Compound & Space group & Functional & Result \\
\hline
zincblende BeS & - & PBE & highest Γ-point phonon frequency of the simulation cell 649.4 1/cm \\
GeO2 & P43212 & PBEsol & highest Γ-point phonon frequency of the simulation cell 909.2 1/cm \\
ordered LiZnAs0.5P0.5 & P-4m2, No. 115 & LDA & highest Γ-point phonon frequency of the simulation cell 406.3 1/cm; E_mix (ref. LiZnP and LiZnAs, both F-43m) 4.654 meV atom⁻¹ \\
ordered ScTa0.5Nb0.5O4 & Cm, No. 8 & MACE-MPA-0 (machine-learned potential) & highest Γ-point phonon frequency of the simulation cell 939.1 1/cm \\
hexagonal diamond Sn & P6_3/mmc, No. 194 & PET-OMAD-S (machine-learned potential) & highest Γ-point phonon frequency of the simulation cell 180.9 1/cm \\
Mg3CdO4 & Pm-3m & MACE-MPA-0 (machine-learned potential) & highest Γ-point phonon frequency of the simulation cell 542.6 1/cm; E_mix (ref. CdO and MgO, both Fm-3m) 124.2 meV atom⁻¹ \\
ordered CdTe0.25Se0.75 & P-43m, No. 215 & bond-order (force field) & highest Γ-point phonon frequency of the simulation cell 223.2 1/cm; E_mix (ref. CdSe and CdTe, both F-43m) 4.681 meV atom⁻¹ \\
Sn2Pb2SSe2Te & Pmmm & PBEsol & highest Γ-point phonon frequency of the simulation cell 190.0 1/cm \\